Calculated properties

Crystal & Space group & Method & Result \\
\hline
La4GeP2 & Cmcm & r2SCAN+rVV10 & elastic stiffness constant C$_{11}$ 112 GPa; elastic stiffness constant C$_{12}$ 47.7 GPa; elastic stiffness constant C$_{13}$ 32.6 GPa; elastic stiffness constant C$_{22}$ 86.9 GPa; elastic stiffness constant C$_{23}$ 48.8 GPa; elastic stiffness constant C$_{33}$ 85.0 GPa \\
tetragonal La$_2$PdZn$_4$Ge$_3$ & P$\bar{4}$m2 & DFT-r2SCAN & volume per atom 19 Å^3/atom \\